formula, system, functional, remark, result
aqueous cleavage of the Si-N bond of Si(OH)2-NH in the ring Si(OH)2NH(SiH2NH)3 (a cluster model of silicon nitride) by F⁻, "3 additional explicit H₂O, etchant at 1 mol L⁻¹, alternative pathway (associative) rather than the lowest found", PBE0-D3(BJ)/SMD//B3LYP-D4, this method missed its lab check; ωB97M-V's Si-N barriers are far below those from measured etch rates, Δ‡G at 25 °C (greatest increase from the reactants or any preceding local minimum) 77.1 kJ mol⁻¹
Si–N bond cleavage by aqueous HF2⁻ in the silicon nitride cluster model Si(NH2)3-NH2, "3 additional explicit H₂O, etchant at 1 mol L⁻¹, alternative pathway (associative) rather than the lowest found", PBE0-D3(BJ)/SMD//B3LYP-D4, this method missed its lab check; ωB97M-V's Si-N barriers are far below those from measured etch rates, Δ‡G at 25 °C (greatest increase from the reactants or any preceding local minimum) 40.3 kJ mol⁻¹
the aqueous cleavage of the Y-O bond of Y(OH)F(H2O)-OY(OH)2(H2O) (a cluster model of Y2O3) by HCl, "3 further explicit waters, etchant at 1 mol/L, its parts already together, an alternative to the lowest path found, a path on which the metal first binds the new group", r2SCAN-D4/SMD//B3LYP-D4, "this method missed its lab check; the metal has fewer neighbors than in many solids, so may react far more easily than its film; the metal may hold too few waters; ωB97M-V's barriers on metals are below measured ones; forms with a further bridge, which can be much lower, were left out", Δ‡G at 25 °C (greatest increase from the reactants or any preceding local minimum) 48.1 kJ mol⁻¹
aqueous-phase Hf–O bond scission by HF + H3O⁺ in the HfO2 model cluster Hf(OH)3-OHf(OH)3, "via initial addition of the incoming ligand to the metal, 1 M etchant as a preformed complex, 3 added explicit waters", LC-ωPBE-D3(BJ)/SMD//B3LYP-D4, "this method missed its lab check; the metal has fewer neighbors than in many solids, so may react far more easily than its film; the metal may hold too few waters; ωB97M-V's barriers on metals are below measured ones; forms with a further bridge, which can be much lower, were left out", Δ‡G at 25 °C (greatest increase from the reactants or any preceding local minimum) 70.0 kJ mol⁻¹; log10 of the pseudo-first-order Eyring rate constant per bond in s⁻¹ at 25 °C and 1 mol/L preassociated etchant 0.5